Calculated properties

Formula & Space group & Case & Functional & Remark & Isotropic ⁷³Ge hyperfine constant [MHz] & ⁷³Ge axial hyperfine parameter b (defined by A∥ = a + 2b) [MHz] \\
\hline
α-quartz germanium(IV) oxide & P3121, #152 & aluminum-for-germanium substitution next to a silicon-for-germanium substitution, charge 0, spin 1/2, about C1 symmetry, nucleus: Ge with 4 O at 1.72 to 1.75 Å, 3.96 Å from the atom with the most spin & r2SCAN on HSE06 geometries & HSE06, which gave the structure, may spread the hole too far; the isotropic part lacks core polarization & 5.95 & -0.07 \\
diamond-cubic germanium & - & gallium at a substitutional site next to sulfur at a substitutional site, at the measured lattice, charge 0, spin 1/2, about C3v symmetry, nucleus: Ge with 4 Ge at 2.45 to 2.46 Å, 2.45 Å from the atom with the most spin, mean of 6 alike & DD-PBE0 on HSE06 geometries & the cell is far too small for this state; sensitive to the k-mesh; the isotropic part lacks core polarization & -8.20 & -0.37 \\
zinc-blende Si0.5Ge0.5 & - & tin-for-germanium substitution next to a vacancy on the silicon sublattice, an ordered alloy, charge +1, spin 1/2, about Cs symmetry, nucleus: Ge with 3 Si at 2.40 to 2.43 Å, with the most spin & DD-PBE0 on HSE06 geometries & sensitive to the k-mesh; the isotropic part lacks core polarization & -97.9 & -12.0 \\